DFT results

formula & space group & functional & result \\
\hline
As5AuLa6 & C2/m, monoclinic & r2SCAN+rVV10 & electrons per atom (filled shells, La 5d) 2.0; electrons per atom (filled shells, La 4f) 0.1; band centre from the Fermi level (filled shells, La 4f) -2.07 eV; electrons per atom (filled shells, Au 5d) 9.6; band centre from the Fermi level (filled shells, Au 5d) -5.05 eV; electrons per atom (filled shells, As 4s) 1.5 \\
CoGaNd & Pnma, orthorhombic & r²SCAN & electrons per atom (filled shells, Nd 5d) 2.4; band centre from the Fermi level (filled shells, Nd 5d) -1.94 eV; electrons per atom (filled shells, Co 3d) 7.7; band centre from the Fermi level (filled shells, Co 3d) -2.01 eV; electrons per atom (filled shells, Ga 4s) 1.2; band centre from the Fermi level (filled shells, Ga 4s) -6.47 eV \\
Ba6Bi2PSe & P21/c, monoclinic & r2SCAN+rVV10 & electrons per atom (filled shells, Ba 5p) 6.0; band centre from the Fermi level (filled shells, Ba 5p) -14.47 eV; electrons per atom (filled shells, Bi 6s) 1.9; band centre from the Fermi level (filled shells, Bi 6s) -10.41 eV; electrons per atom (filled shells, Bi 6p) 4.9; band centre from the Fermi level (filled shells, Bi 6p) -1.89 eV \\
C5H11NNiO7S & P21 & r2SCAN+rVV10 & electrons per atom (filled shells, C 2p) 2.4; band centre from the valence band top (filled shells, C 2p) -6.19 eV; electrons per atom (filled shells, O 2p) 4.9; band centre from the valence band top (filled shells, O 2p) -4.58 eV; electrons per atom (filled shells, S 3p) 4.0; band centre from the valence band top (filled shells, S 3p) -2.33 eV \\
MnBr2·4H2O & P21/c, monoclinic & r2SCAN+U+rVV10 & electrons per atom (filled shells, Br 4p) 5.6; band centre from the valence band top (filled shells, Br 4p) -1.43 eV \\
AgCa6In3 & P21/m, monoclinic & r²SCAN & electrons per atom (filled shells, Ag 4d) 9.9; band centre from the Fermi level (filled shells, Ag 4d) -4.94 eV; electrons per atom (filled shells, In 5s) 1.5; band centre from the Fermi level (filled shells, In 5s) -5.27 eV; electrons per atom (filled shells, In 5p) 3.2; band centre from the Fermi level (filled shells, In 5p) -1.43 eV \\
MgSnAsP & Cc & r2SCAN+rVV10 & electrons per atom (filled shells, Sn 5s) 1.3; band centre from the valence band top (filled shells, Sn 5s) -7.91 eV; electrons per atom (filled shells, Sn 5p) 2.2; electrons per atom (filled shells, As 4s) 1.7; band centre from the valence band top (filled shells, As 4s) -10.25 eV; electrons per atom (filled shells, As 4p) 4.1 \\
AgLa5Si2 & I4/mcm, tetragonal & r²SCAN & electrons per atom (filled shells, Si 3p) 2.8; band centre from the Fermi level (filled shells, Si 3p) -2.12 eV \\
Hf2Si4Ti3 & P21/c, monoclinic & r²SCAN & electrons per atom (filled shells, Hf 5d) 3.2; band centre from the Fermi level (filled shells, Hf 5d) -2.36 eV; electrons per atom (filled shells, Ti 3d) 3.0; band centre from the Fermi level (filled shells, Ti 3d) -1.60 eV; electrons per atom (filled shells, Si 3p) 3.0; band centre from the Fermi level (filled shells, Si 3p) -3.21 eV \\
Li6CdTl5 & Immm & r²SCAN & electrons per atom (filled shells, Cd 4d) 10; band centre from the Fermi level (filled shells, Cd 4d) -9.16 eV; electrons per atom (filled shells, Tl 6s) 1.5; band centre from the Fermi level (filled shells, Tl 6s) -6.48 eV; electrons per atom (filled shells, Tl 6p) 2.4; band centre from the Fermi level (filled shells, Tl 6p) -2.17 eV \\
Hf5Rh4Ta & P4/mmm, tetragonal & r²SCAN & electrons per atom (filled shells, Hf 5d) 2.9; band centre from the Fermi level (filled shells, Hf 5d) -2.90 eV; electrons per atom (filled shells, Ta 5d) 4.0; band centre from the Fermi level (filled shells, Ta 5d) -1.70 eV; electrons per atom (filled shells, Rh 4d) 8.3; band centre from the Fermi level (filled shells, Rh 4d) -3.41 eV \\
Ca2MnO7P & Cm, monoclinic & r2SCAN+U & electrons per atom (filled shells, Mn 3d) 4.8; band centre from the valence band top (filled shells, Mn 3d) -4.27 eV; electrons per atom (filled shells, P 3p) 1.0; band centre from the valence band top (filled shells, P 3p) -5.15 eV; electrons per atom (filled shells, O 2p) 5.0; band centre from the valence band top (filled shells, O 2p) -2.81 eV \\
AgC5Cs2N5S5Zn & Pmn21, orthorhombic & r²SCAN & electrons per atom (filled shells, Cs 5p) 6.0; band centre from the valence band top (filled shells, Cs 5p) -7.78 eV; electrons per atom (filled shells, Ag 4d) 9.9; band centre from the valence band top (filled shells, Ag 4d) -2.64 eV; electrons per atom (filled shells, Zn 3d) 9.9; band centre from the valence band top (filled shells, Zn 3d) -5.95 eV \\
C13H9N3O5 & P21, monoclinic & r2SCAN+rVV10 & electrons per atom (filled shells, C 2p) 2.7; band centre from the valence band top (filled shells, C 2p) -4.72 eV; electrons per atom (filled shells, H 1s) 0.7; band centre from the valence band top (filled shells, H 1s) -5.87 eV; electrons per atom (filled shells, O 2p) 4.4; band centre from the valence band top (filled shells, O 2p) -3.45 eV \\
CaInLa2 & P4/mmm, tetragonal & r²SCAN & electrons per atom (filled shells, In 5p) 2.6; band centre from the Fermi level (filled shells, In 5p) -1.15 eV \\
BiBr6Yb & R3, rhombohedral & r2SCAN+rVV10 & electrons per atom (filled shells, Br 4p) 5.3; band centre from the valence band top (filled shells, Br 4p) -1.48 eV \\
Cu2La5Sn & I4/mcm, tetragonal & r²SCAN & electrons per atom (filled shells, Sn 5s) 1.3; band centre from the Fermi level (filled shells, Sn 5s) -7.14 eV; electrons per atom (filled shells, Sn 5p) 2.9; band centre from the Fermi level (filled shells, Sn 5p) -1.77 eV \\
C16H24AgKN4O12 & I4/m, tetragonal & r2SCAN+rVV10 & electrons per atom (filled shells, O 2p) 4.8; band centre from the valence band top (filled shells, O 2p) -2.89 eV; electrons per atom (filled shells, N 2p) 3.9; band centre from the valence band top (filled shells, N 2p) -4.74 eV; electrons per atom (filled shells, H 1s) 0.6; band centre from the valence band top (filled shells, H 1s) -5.10 eV \\
SrPdAg4 & P-6m2 & r²SCAN & electrons per atom (filled shells, Pd 4d) 9.6; band centre from the Fermi level (filled shells, Pd 4d) -2.37 eV; electrons per atom (filled shells, Ag 4d) 9.9; band centre from the Fermi level (filled shells, Ag 4d) -4.90 eV \\
FeHfRuTi & P4mm, tetragonal & r²SCAN & electrons per atom (filled shells, Hf 5d) 3.1; band centre from the Fermi level (filled shells, Hf 5d) -2.64 eV; electrons per atom (filled shells, Ti 3d) 2.8; band centre from the Fermi level (filled shells, Ti 3d) -2.20 eV; electrons per atom (filled shells, Fe 3d) 6.9; band centre from the Fermi level (filled shells, Fe 3d) -1.69 eV \\
Ni3PtSi4 & Pmm2 & r²SCAN & electrons per atom (filled shells, Ni 3d) 8.9; band centre from the Fermi level (filled shells, Ni 3d) -3.05 eV; electrons per atom (filled shells, Pt 5d) 8.9; band centre from the Fermi level (filled shells, Pt 5d) -5.41 eV; electrons per atom (filled shells, Si 3p) 2.9; band centre from the Fermi level (filled shells, Si 3p) -5.55 eV \\
CaCl5CsRb2 & Immm, orthorhombic & r2SCAN+rVV10 & electrons per atom (filled shells, Cs 5p) 6.0; band centre from the valence band top (filled shells, Cs 5p) -6.23 eV; electrons per atom (filled shells, Rb 4p) 6.0; band centre from the valence band top (filled shells, Rb 4p) -8.57 eV; electrons per atom (filled shells, Cl 3p) 5.8; band centre from the valence band top (filled shells, Cl 3p) -0.89 eV \\
C4HBr2NO2 & P21/c, monoclinic & r2SCAN+rVV10 & electrons per atom (filled shells, N 2p) 3.9; band centre from the valence band top (filled shells, N 2p) -6.11 eV; electrons per atom (filled shells, Br 4p) 4.9; band centre from the valence band top (filled shells, Br 4p) -2.36 eV \\
BaPb3Br4F4 & P4mm & r²SCAN & electrons per atom (filled shells, Ba 5p) 6.0; band centre from the valence band top (filled shells, Ba 5p) -10.62 eV; electrons per atom (filled shells, Pb 6s) 1.9; band centre from the valence band top (filled shells, Pb 6s) -5.81 eV; electrons per atom (filled shells, Pb 6p) 0.9; band centre from the valence band top (filled shells, Pb 6p) -2.91 eV \\